Calculated properties

Al/Ni-terminated NiAl(110) with adsorbed NO by RPBE//rev-vdW-DF2 (remark: the same calculation in rev-vdW-DF2 missed its lab check on binding energies) → harmonic-oscillator adsorption free energy at 10 Pa, 200 °C 0.16 eV, harmonic-oscillator adsorption free energy at 10 Pa, 300 °C 0.42 eV, harmonic-oscillator adsorption free energy at 10 Pa, 400 °C 0.66 eV
adsorbed cyclo[CH$_2$CH$_2$CH$_2$CH$_2$CHCH] on C54-phase TiSi$_2$(111) (Si termination) by r2SCAN+rVV10//rev-vdW-DF2 (remark: the same calculation in rev-vdW-DF2 missed its lab check on binding energies) → harmonic-oscillator adsorption free energy at 10 Pa, 200 °C 0.45 eV, harmonic-oscillator adsorption free energy at 10 Pa, 300 °C 0.73 eV, harmonic-oscillator adsorption free energy at 10 Pa, 400 °C 1.01 eV
CO adsorbed on Ru(10-15) by r2SCAN+rVV10//rev-vdW-DF2 (remark: the same calculation in rev-vdW-DF2 missed its lab check on binding energies) → harmonic-oscillator adsorption free energy at 10 Pa, 200 °C -1.19 eV, harmonic-oscillator adsorption free energy at 10 Pa, 300 °C -0.94 eV, harmonic-oscillator adsorption free energy at 10 Pa, 400 °C -0.69 eV
N(CH$_3$)$_3$ on Cu(111) by r2SCAN+rVV10//rev-vdW-DF2 (remark: the same calculation in rev-vdW-DF2 missed its lab check on binding energies) → harmonic-oscillator adsorption free energy at 10 Pa, 200 °C 0.20 eV, harmonic-oscillator adsorption free energy at 10 Pa, 300 °C 0.44 eV, harmonic-oscillator adsorption free energy at 10 Pa, 400 °C 0.69 eV